1. GeSSe, sheet, on the lattice of SnSSe: DFT (PBE) ionization energy 6.6 eV
2. ZrSSe, two-dimensional crystal: MS2 ionization energy 6.2 eV